DFT results

In₂Sb₄O₈BrCl (space group I4/mmm, No. 139) by DFT-HSE06 => electron effective mass m* 0.27 m₀
Ta8Ge (space group I4/mmm), on the lattice of Ta8In by DFT-r2SCAN => calculated bandgap energy 0.00 eV
W2Mo2Se3Te5 (space group P3m1) by r2SCAN+rVV10 (remark: doubtful: it includes the strain energy of another functional's geometry) => ΔH_f -0.34 eV atom⁻¹
Sc2InTe (space group R-3m) by DFT-r2SCAN => bulk modulus K 63 GPa
FeIr₂Zn (space group R3̄m, No. 166), ++−− spin pattern by AM05 (remark: doubtful) => average DOS within approximately ±0.4 eV of the Fermi level 0.829 states/eV per atom, relative energy ΔE (FM start = 0) 36.63 meV per Fe atom
SbGaO₃ (space group Pm3̄m, No. 221) by mBEEF => average volume per atom 11.2 Å3/atom
Au5NiAs (space group P4/mmm) by DFT (LDA) => ΔH_f 0.15 eV atom⁻¹
thiophosphoryl trifluoride (space group Pmn2₁, No. 31) by GLLB-SC => calculated bandgap energy 8.15 eV